Ba₂MgRuO₆ in Fm3̄m was studied in r2SCAN meta-GGA, where its G equals 77.2 GPa, its Young's modulus of elasticity equals 195 GPa, its ν equals 0.26, its mass per unit volume equals 6.30 g/cm^3, its bulk modulus under hydrostatic loading equals 135 GPa and its Ranganathan–Ostoja-Starzewski anisotropy index equals 0.23.
Within r2SCAN meta-GGA, the 119Sn Mössbauer spectrum of Cu₆GaSn in P6̄m2 is found to have a chemical isomer shift of tin relative to SnO₂ or CaSnO₃ of 1.50 mm/s and a tin quadrupole splitting Δ of 0.05 mm/s.
Within r2SCAN meta-GGA, Sr2NiPt3Si4 in P-4m2 is found to have an abs. cross section per particle volume (small sphere in water, 400–700 nm) of 28 μm²/μm³ and an abs. cross section per particle volume (small sphere in water, 700–1350 nm) of 5.2 μm²/μm³.
Within r2SCAN meta-GGA, Ni₃Pd₂Se₈ in C2/m is found to have a reflectance at 450 nm of 55 %, a reflectance at 550 nm of 57 %, a reflectance at 633 nm of 56 % and a reflectance at 650 nm of 57 %.